| Crystal | Space group | System | Functional | Remark | Result | measured |
|---|---|---|---|---|---|---|
| BiCd₂AlO₆ | R3 | - | HSE06 hybrid DFT | - | computed Eg^dir 2.24 eV | - |
| LaZn₃As₃ | Pnma | - | r2SCAN meta-GGA | - | density ρ 6.22 g/cm3; energy relative to competing phases -37 meV per atom; cohesive energy per atom 3.14 eV atom⁻¹ | - |
| HgCd₂Se₂S | Cmc2₁ | - | HSEsol | - | formation energy from the elements -0.58 eV atom⁻¹ | - |
| MAX-phase V₂GaN | - | (10-12) surface plane | r2SCAN meta-GGA | - | work function 3.80 eV | - |
| TiV₂O₄ | Fd-3m | gap: own, wavelength: 589, thickness: 500 | r²SCAN+U with independent particles and r²SCAN+U's gap, at long wavelengths | - | static refractive index in the independent-particle approximation 2.67; long-wavelength birefringence in the independent-particle approximation 0.020 | - |
| orthorhombic NiGe | - | (011) surface plane | r2SCAN meta-GGA | - | E_ads(O) from r2SCAN 0.62 eV; E_ads(C) from r2SCAN 3.31 eV; r2SCAN-calculated ΔΔE_ads(C − O) 2.69 eV | - |
| ScTi₄N₆ | C2/m | (10-1) surface plane | the study of adsorption in HSE06 (starting from r²SCAN's structures) | - | HSE06-calculated hydrogen adsorption energy ΔE_H -0.46 eV; HSE06-calculated chlorine adsorption energy ΔE_Cl -1.42 eV; difference in adsorption energies (H minus Cl) at the HSE06 level 0.96 eV | - |
| SrMg8Cd23Se32 | P-42m | - | HSEsol | - | average volume per atom 27.8 A^3/atom | - |
| V₆IrSi | F4₁32 | - | r2SCAN meta-GGA | - | rigidity modulus 120 GPa; elastic modulus (E) 306 GPa | - |
| La(HCO2)3 | R3m | - | r2SCAN meta-GGA | - | density ρ 3.28 g/cm3; energy relative to competing phases 123 meV per atom; cohesive energy per atom 5.47 eV atom⁻¹ | - |
| HfGeS3 | Pnma | (101) surface | r²SCAN+rVV10 | - | surface energy γ 0.22 J m⁻² | - |
| Sr3Mg2In9 | Immm | (123) surface | r2SCAN meta-GGA | - | adsorption energy of intact H₂ (r²SCAN) -0.11 eV | - |
| PrAg₈Al₄ | I4/mmm | (001) surface plane | r2SCAN meta-GGA | - | surface energy γ 1.20 J m⁻² | - |
| CsYF₄ | Cmcm | (010) surface plane | r2SCAN meta-GGA | - | ionization energy 6.92 eV | - |
| CsYZnSe3 | Cmcm | - | r²SCAN+rVV10 | - | density ρ 4.90 g/cm3; energy relative to competing phases -27 meV per atom; cohesive energy per atom 4.15 eV atom⁻¹ | density = 4.864 g/cm³ (orthorhombic, single crystal, 153 K, X-ray density) |
| HfTe₂ | P-3m1 | - | vdW-DF-cx | - | average volume per atom 29.0 A^3/atom | - |
| HfSnO4 | Cmmm | - | r2SCAN meta-GGA | - | density ρ 8.09 g/cm3; energy relative to competing phases 26 meV per atom; cohesive energy per atom 6.31 eV atom⁻¹ | - |
| Y₂Te₄O₁₁ | C2/c | - | r2SCAN meta-GGA | - | single-particle level of the hole polaron measured from the VBM 1.52 eV; self-trapping energy EST of a hole 0.50 eV; O-centered hole polaron level depth 0.00 eV | - |
| ZnZr8N4 | I4/m | (310) surface | RPBE | - | RPBE-calculated oxygen adsorption energy ΔE_O* -2.777 eV | - |
| ZrNi₃Si₂ | C2/m | (11-3) surface plane | r2SCAN meta-GGA | on (11−3), next to Ni and Zr | r2SCAN dissociative adsorption energy of H₂S (adjacent fragments) -2.49 eV | - |
| Sr₃(AsO₄)₂ | R-3m | - | the study of doping limits (r²SCAN+rVV10, against HSE06's band edges) | - | CBM energy minus n-type Fermi-level pinning energy 1.39 eV; p-type Fermi-level pinning energy above the valence-band maximum 1.41 eV | - |
| Fe₂Co₃Al | P-3m1 | - | r2SCAN meta-GGA | - | largest site-resolved magnetic moment 3.00 μ_B; magnetization 1.70 T; absolute spin polarisation at the Fermi level 100 %; energy advantage of parallel spin alignment over the best alternative arrangement 142 meV per magnetic atom | - |
| Er₂HfS₅ | Pnma | - | a search for surface states (r²SCAN) | 4f levels left out | computed extent of unoccupied surface states into the band gap 0.00 eV; computed extension of filled surface states into the gap from the valence band edge 0.00 eV; computed part of the energy gap Eg taken up by surface states 0.00 eV | - |
| BiGa₇Nb₈O₃₂ | Cm | - | DD-r²SCANH with spin-orbit coupling | - | computed band gap Eg 4.56 eV | - |